First-principles data

TiRu3Al5 in Imm2, external pressure of 7.5 GPa
functional: TASK
density of electronic states g(E) within roughly 0.2 eV on either side of the Fermi level: 0.356 states/eV per atom

In2PbZrO6 in R3, on the lattice of Sc2PbZrO6
functional: G0W0+BSE
electron–hole binding energy of the lowest direct excitonic state: 0.584 eV
excitation energy of the lowest-lying bright excitonic state: 3.932 eV
photon energy at which the absorption coefficient reaches 10 μm⁻¹: 3.816 eV
optical reflectance for 589 nm light: 15.96 %
589 nm refractive index: 2.330

EuAg2Ga2 in I4/mmm
functional: DFT-PBEsol
density of electronic states g(E) within roughly 0.2 eV on either side of the Fermi level: 1.366 states/eV per atom
spin polarization near E_F: 58.30 %
maximum site-projected spin moment: 6.509 μ_B

SbN9 in R-3
functional: GW (G0W0@HSE06)
computed band gap E_g: 5.3 eV

Sn3CuAg2 in R-3c
functional: hybrid DFT (HSE06)
computed band gap E_g: 0.0 eV

B2 MnPd, (111) biaxial strain, ε = -1%
functional: MS1
remark: not the ground state
density of electronic states g(E) within roughly 0.2 eV on either side of the Fermi level: 0.522 states/eV per atom
spin polarization near E_F: -41.21 %
maximum site-projected spin moment: 4.111 μ_B
E(ε) − E(0): 2.611 meV/atom
mean in-plane normal stress in the tension-positive convention: -2.873 GPa
measured: unstrained MnPd (P4/mmm): ordered moment = 4.4 μB (for Mn, neutron diffraction)

RuCo4 in I4/m
functional: DFT (LDA)
density of electronic states g(E) within roughly 0.2 eV on either side of the Fermi level: 1.433 states/eV per atom
spin polarization near E_F: -13.20 %
maximum site-projected spin moment: 0.919 μ_B

Hg3Zn2S5 in I-4m2, +1% uniaxial strain along [001], other dimensions held
functional: hybrid DFT (HSE06)
computed band gap E_g: 1.2 eV

FePd8 in I4/mmm, magnetic moments reversed on every other (001) plane
functional: DFT (r2SCAN)
net magnetization: 0.0 μB/atom

LuHfTi2N4 in P2/m
functional: optPBE-vdW
computed band gap E_g: 0.0 eV

Tl3AsS3 in R3m, (0001) biaxial strain, ε = +1.6%
functional: LAK
E(ε) − E(0): 1.022 meV/atom
mean in-plane normal stress in the tension-positive convention: 0.354 GPa

BaGe3Te4 in Pm
functional: DFT-PBEsol
effective mass of electrons: 0.31 m_e